Simulation summary

When the reaction O-SbCl2* + H → O-SbCl* + HCl (ligand's removal by a hydrogen atom; following O-H* + SbCl3 → O-SbCl2* + HCl; the grafted Sb is bonded to one O of the surface) on α-cristobalite SiO2(101) surface with a single-silanol density of 4.9 nm⁻² (1.63 nm² surface cell) is calculated with r²SCAN+rVV10, the ΔE_ZPE of the intrinsic activation barrier (adsorbed state → TS) is 0.01 eV, the ZPE contribution to the saddle-point energy relative to the separated reactants is 0.04 eV, the zero-point energy correction to the adsorption energy before reaction is 0.03 eV and the ΔZPE of reaction (separated reactants → separated products) is 0.15 eV.